DFT results

HSE06 gives the (101) face of VMo$_2$B$_2$ in P4/mbm, #127 (5.5 Å thick film) (remark: doubtful: it includes the strain energy of another functional's geometry) a surface energy of 3.8 J/m².
HSE06 predicts that the (11$\bar{2}$0) face of Pb$_2$CdSTe$_2$ in P$\bar{3}$m1, #164 (10.8 Å thick film) has a surface energy of 0.2 J/m².
HSE06 predicts that Pb$_\text{Al}$ (site 3 of 4) in Al$_4$Hf$_2$ZrC$_6$ in R3m, #160 (substituted fraction x = 1/16) has a density of states within about 0.4 eV of the Fermi level of 0.070 states/eV per atom.
SCAN+rVV10 gives Pd12SnBiAs2 in P2/m (remark: doubtful: it includes the strain energy of another functional's geometry) an energy of formation of -0.3 eV per atom.
LDA gives neutral K$_\text{i}$ in K$_2$Li$_2$PbO$_4$ in C2/m, #12 (supercell size: 27 atoms, reference: pure elements) (remark: doubtful: it includes the strain energy of another functional's geometry) a defect formation energy of 0.9 eV.
r²SCAN+D3(BJ)-ATM gives Be$_\text{Sn}$ in Ruddlesden-Popper barium orthostannate in I4/mmm, #139 (substituted fraction x = 1/5) a net spin moment of the cell of 2 μB and a largest spin moment on one atom of 0.417 μB.
PBEsol predicts that a vanadium dopant on a Mn site (next to 4 Fe, 4 Mn and 4 Ni) in Mn$_3$Fe$_3$PtNi in P4mm, #99 (substituted fraction x = 1/12) (remark: doubtful) has a lattice constant a of 3.550 Å, a lattice constant c of 7.095 Å, a mean distance from the doped site to its 12 nearest neighbours of 2.505 Å and a change in volume per atom of 0.319 %.
PET-OMat-S (machine-learned potential) gives Ti$_2$Pt$_2$Co$_3$Cu in Pm, #6 a bulk modulus of 176 GPa.
r2SCAN gives HfTiAuN in Cmcm, #63 a lattice constant a of 3.119 Å, a lattice constant b of 17.02 Å, a lattice constant c of 4.319 Å, a density of 12.67 g/cm³, a mean distance to the nearest neighbour of 2.279 Å and a shortest distance between two atoms of 2.095 Å.
r2SCAN predicts that the (110) face of RhPd$_4$Ni$_4$ in I4/mmm, #139 (5.6 Å thick film) has a density of states within about 0.2 eV of the Fermi level of 1.037 states/eV per atom, a spin polarisation near the Fermi level of -72.95 % and a largest spin moment on one atom of 1.030 μB.
r2SCAN predicts that a sheet of CdAt2 has an ionization potential of 6.1 eV.
LDA predicts that Cu$_4$SiGe in Imma, #74 has a density of states within about 0.4 eV of the Fermi level of 0.326 states/eV per atom.
r2SCAN predicts that the (110) face of MgLa$_2$Al in Fm$\bar{3}$m, #225 (5.4 Å thick film) has a surface energy of 0.9 J/m².
MACE-MPA-0 (machine-learned potential) predicts that HfRhCuAl in F$\bar{4}$3m, #216 has a lowest optical phonon at the zone centre (negative if imaginary) of 104.5 cm⁻¹.
PBEsol+D3(BJ) predicts that Sr$_\text{In}$ (3-fold site) in In$_3$Se$_4$ in R$\bar{3}$m, #166 (substituted fraction x = 1/12) (remark: doubtful) has a density of states within about 0.4 eV of the Fermi level of 0.188 states/eV per atom.
r2SCAN gives Au$_\text{Pd}$ (4-fold site) in La$_2$Pd$_3$AgP$_4$ in C222, #21 (substituted fraction x = 1/9) a substitution energy of 0.8 eV.
PBEsol gives a (10$\bar{1}$0)-oriented film of CrIr$_5$ (~12 Å slab cut parallel to {11-20} of the hexagonal parent structure, with Rh occupying the outermost Ir sites) a work function of 4.6 eV.
r²SCAN+D3(BJ) predicts that the (001) surface of CaLaSi2 in Cmcm (16.4 Å film) has a calculated band gap of 0.0 eV.
PBEsol predicts that the (010) face of AgAuS$_2$ in C2/m, #12 (5.4 Å thick film) has a density of states within about 0.2 eV of the Fermi level of 0.781 states/eV per atom.
HSE06 gives the (0001) surface of NbGe2 in P6422 (6.8 Å film) (remark: doubtful: it includes the strain energy of another functional's geometry) a surface energy of 2.1 J/m².
LDA gives the (110) surface of Zr3InC in C2/m (8.4 Å film) a work function of 3.7 eV.
PBEsol predicts that the (110) face of Au$_5$Zn$_4$Al in P4/mmm, #123 (8.9 Å thick film) has a surface energy of 0.9 J/m².
PET-OMAD-S (machine-learned potential) gives neutral V$_\text{S}$ (site 2 of 4) in Cd$_3$Zn$_3$S$_4$Te$_2$ in P3m1, #156 (supercell size: 36 atoms, reference: pure elements) a defect formation energy of 3.0 eV.
r2SCAN predicts that the (110) surface of RhNiCuGa in F-43m (4.1 Å film) has a work function of 4.9 eV.